Computed values

rhombohedral ZnCaSbH (11-20) [R-3m], d_slab = 8.6 Å | HISS+SOC (remark: doubtful: it includes the strain energy of another functional's geometry) | surface energy σ 0.52 J/m^2